DFT results

La2IrSn8 (P4/mmm) | r²SCAN | nearest-neighbour Ir–Sn distance: 2.81 angstrom | smallest tin–tin separation d_min: 2.99 angstrom | nearest-neighbour La–Sn distance: 3.34 angstrom
CaSn2I6 (#166) | r2SCAN+rVV10 | nearest-neighbour Ca–I distance: 3.13 angstrom | nearest-neighbour Sn–I distance: 3.18 angstrom